Calculated properties

Compound  Case  Theory  Remark  Outward translational energy of desorbed AlF2 (estimated, 9.124 eV recoil) [eV]  Outward translational energy of desorbed AlF2 (estimated, 10.2 eV recoil) [eV]
surface obtained by adding 4.4 F atoms per nm² to bare Al(110)  recoil ejection of AlF2 from the surface, entire AlF2 fragment knocked perpendicularly away from the surface, initially held by 2 Al–F bonds with its Al atom 1.43 Å lower than the highest atom, lateral cell area 0.90 nm², 0 K  r2SCAN molecular dynamics  not checked against measurements  1.19  3.36